DFT results

When B in an interstitial position (B_i) in diamond cubic Si (space group Fd-3m) (charge 0, spin 1/2, about Cs symmetry, nucleus: Si with 4 Si at 2.35 to 2.36 Å, 5.61 Å from the atom with the most spin, mean of 2 alike) is calculated with hybrid DFT (HSE06) (remark: this charge is never the stable one; the isotropic part lacks core polarization), the ²⁹Si A-tensor principal component of least magnitude is -20.4 MHz, the ²⁹Si A-tensor principal component of second-largest magnitude is -21.0 MHz and the ²⁹Si principal hyperfine coupling constant of largest magnitude is -27.5 MHz.